Computed values

Compound, Case, Theory, Remark, ΔETS vs. DB⁰ + HCl(g) [eV]
Si_2O≡Si dangling bond near the Si(001)/Al2O3 interface, "0.6 Å into the Si from interface 2, the lower (001) face of Si against Al2O3, total charge 0, reaction: Si• + HCl → Si-Cl + H", r2SCAN, "one path at one site in one model; the released atom ends up bonded, not free; an end point may not be fully relaxed; more than one step, with one saddle converged; not checked against measurements", 0.82
Si•(O₂Si) dangling bond near the Si(111)/SiO2 boundary, "1.4 Å into the amorphous SiO2 from interface 1, total charge 0, reaction: Si• + HCl → Si-Cl + H", r2SCAN+rVV10, "one path at one site in one model; the released atom ends up bonded, not free; more than one step, with one saddle converged; not checked against measurements", 0.17